Computed values

Q: What does r²SCAN+rVV10 give for CuScP2Se6 (monolayer, CuInP2S6-type) (uniform polarization reversal at fixed lattice) (remark: not checked against measurements)?
A: The Eb for polarization reversal is 36.65 meV per 10-atom cell.

Q: What does DFT (r2SCAN) give for CuGaP2S6 (monolayer, CuInP2S6-type) (uniform polarization reversal at fixed lattice) (remark: not checked against measurements)?
A: The Eb for polarization reversal is 272.52 meV per 10-atom cell.